First-principles data

[DFT-PBEsol] K3O4F [I4/mmm, no. 139]: E_f = -1.28 eV atom⁻¹
[HSE06+BSE] CsPbGaCl6 [P312, no. 149]: lowest direct exciton binding energy = 1.342 eV, lowest optically allowed excitonic transition energy = 3.388 eV, n(589 nm) with excitonic effects = 1.915
[PET-OMat-S (machine-learned potential)] AgCuZnSiTeSe3 [P1]: E_f = -0.31 eV atom⁻¹
[DFT (LDA)] HfAsBi [P4/nmm, no. 129]: volume per atom = 22.6 Å³/atom
[DFT-r2SCAN] AgZn3InS5 [P1]: lowest zone-centre optic mode frequency (negative when imaginary) = 44.89 cm-1, ⟨ε_∞⟩ = 5.780, n_avg (long-wavelength limit, mean over directions) = 2.404; vs observed: AgZn3InS5 (hexagonal): refractive index 2.5 (at 532 nm, along c)
[rVV10] CuAlTe2 [Pm, no. 6], under an applied pressure of 1.5 GPa: volume per atom = 25.7 Å³/atom
[DD-RSH-CAM] Fr2AgAsCl6 [Fm-3m, no. 225]: calculated band gap = 3.04 eV
[DFT-r2SCAN] Ag2HgSnSeS3 [Cm, no. 8]: density = 5.782 g cm⁻³, nearest-neighbor distance averaged over all atoms = 2.490 Å, lattice constant a = 8.292 Å, unit-cell parameter b = 8.166 Å, unit-cell edge length c = 7.295 Å, β angle of the conventional unit cell = 124.3 °
[N12] MnS2 [R-3m, no. 166], +2.4% isotropic strain within the (0001) plane: mean density of states in a window of roughly ±0.2 eV centred on E_F = 0.303 states/eV per atom, average Fermi velocity = 1.818 10⁵ m/s, spin polarization around the Fermi energy = -48.09 %, largest on-site spin moment = 2.848 μB; vs observed: unstrained MnS2 (pyrite, Pa-3): ordered moment 5 μB (for Mn)
[optB88-vdW] MgCuAgHfTe4 [I-4]: directionally averaged hole effective mass (harmonic mean) = 0.871 m_0
[DFT (LDA)] Ca2Mg3Au [R-3m, no. 166]: calculated band gap = 0.00 eV
[DFT-r2SCAN] ZrPtZn [P-62m, no. 189]: elastic stiffness constant C33 = 182.0 GPa, elastic stiffness constant C44 = 70.31 GPa, Poisson's ratio (Hill) = 0.348, longitudinal sound speed in the polycrystalline material = 4.557 km s⁻¹, transverse wave speed c_T in a polycrystalline solid = 2.201 km s⁻¹, θ_D from the mean sound velocity = 284.5 K